* first intermediate in the aqueous cleavage of the Ti-O bond of Ti(OSiH3)2(OH)-OSiH3 (a cluster model of a silicate of Ti) by F⁻, 3 further explicit waters, etchant at 1 mol/L, a path on which the metal first binds the new group; at this point: with the bond whole and a new group other than water on the metal: B3LYP-D4/C-PCM Ti-O distance (bond to the leaving group) 1.876 Å, Ti-F distance (new bond) 1.891 Å, angle between the new bond and the bond to the leaving group 172 degrees
* 3rd TS for Ti-O cleavage with HF2⁻(aq) as the etching species and the Ti(OH)3-OTi(OH)3 cluster standing in for TiO2, 4 further explicit waters, etchant at 1 mol/L, a path on which the metal first binds the new group; at this point: Ti-O breaks: B3LYP-D4/C-PCM Ti-O distance (bond to the leaving group) 2.957 Å, magnitude of the imaginary frequency 30 cm-1